First-principles data

TiMn2Ga5 [I4/mmm], (100)-oriented surface, 9.5 Å slab / HSE06 / density of states N(E) averaged over approximately E_F ± 0.2 eV: 0.290 states/eV per atom / spin polarization P close to the Fermi level: 1.30 % / maximum site-projected spin moment: 4.031 μ_B
ordered MgIn0.75Ga0.25 [P4/mmm], (110)-oriented surface, 9.1 Å slab / HSE06 / theoretical energy gap: 0.00 eV
MnAl4 [I4/m], (110)-oriented surface, 13.2 Å slab / MACE-MPA-0 (machine-learned potential) / E_surf: 1.35 J/m²
ordered HgS0.25Se0.75 [Amm2] / PBEsol+D3(BJ) (remark: doubtful: it includes the strain energy of another functional's geometry) / ΔE_f: -0.13 eV/atom
In2AlAs3 [C2221], (110) surface, 16.9 Å film / HSE06 / theoretical energy gap: 1.42 eV
MgZr3Rh4 [R-3m], (11-20)-oriented surface, 6.8 Å slab / HSE06 / density of states N(E) averaged over approximately E_F ± 0.2 eV: 0.519 states/eV per atom
Sr2Pd [I4/mcm], (101) surface, 12.7 Å film / r²SCAN / density of states N(E) averaged over approximately E_F ± 0.2 eV: 0.544 states/eV per atom
wolframite-type scandium tantalate [P2/c], Hf on the Ta site, 1 of 4 replaced / HSE06 (remark: doubtful: it includes the strain energy of another functional's geometry) / substitution energy: 1.65 eV
CaPt4Ga6 [P-6m2], Hg substituting for Ga (5-fold site), 1 in 18 / PBEsol / density of states N(E) averaged over approximately E_F ± 0.4 eV: 0.367 states/eV per atom
HfZr5N6 [P-6m2], neutral missing Hf atom, 48-atom supercell / r²SCAN / avg. 1NN radial relaxation around the defect (+ outward, − inward): 0.116 Å / maximum displacement of a host atom from its unrelaxed position: 0.117 Å
MgZn2SSe2 [P3m1], (11-20)-oriented surface, 4.0 Å slab / HSEsol / valence band maximum below the vacuum level: 6.67 eV
CuSbTe [Pnma] / r²SCAN / a-axis length: 12.92 Å / b-axis lattice constant: 4.337 Å / c-axis lattice parameter: 6.083 Å
CaBiS2Cl [C2/m], (100) surface, 6.6 Å film / HSE06 / theoretical energy gap: 2.22 eV
scandium dioxide [C2/m], P on the O site (next to 4 Sc), 1 of 16 replaced / PBEsol / substitution energy: 4.90 eV
AgCu4F8 [C2/m] / HSE06 / density of states N(E) averaged over approximately E_F ± 0.4 eV: 0.268 states/eV per atom / spin polarization P close to the Fermi level: -100 % / maximum site-projected spin moment: 0.690 μ_B
Zr3Au3Cu2 [P-62m], (10-10)-oriented surface, 5.9 Å slab / SOGGA (remark: doubtful: it includes the strain energy of another functional's geometry) / E_surf: 2.28 J/m²
TaNi2AlGe2 [I4mm] / BEEF-vdW / density of states N(E) averaged over approximately E_F ± 0.4 eV: 0.433 states/eV per atom
Ba5P4 [Cmce], (001)-oriented surface, 8.3 Å slab / mBEEF / valence band maximum below the vacuum level: 2.31 eV
RhSbSe4 [C2/m] / r²SCAN+D3(BJ) / theoretical E_g (direct): 0.735 eV
dicopper oxide [Cmcm], (100)-oriented surface, 3.7 Å slab / HSE12s / theoretical E_g (direct): 2.478 eV [experiment: bulk Cu2O (Pn-3m): band gap = 2.17 eV (0 K, direct)]
V2CS2 [P-3m1], sheet, 1 layer thick / rMS-RPBEl / theoretical energy gap: 0.00 eV
HgZn2SSe2 [I-4m2], (100)-oriented surface, 4.0 Å slab / r²SCAN / E_surf: 0.27 J/m²
Cu2GeSSe2 [Cmc21] / r²SCAN / CBM effective mass: 0.07 m_e
ordered Sn0.5Ge0.5 [P3m1], neutral missing Ge atom (site 1 of 6), 36-atom supercell / r²SCAN / density of states N(E) averaged over approximately E_F ± 0.4 eV: 0.238 states/eV per atom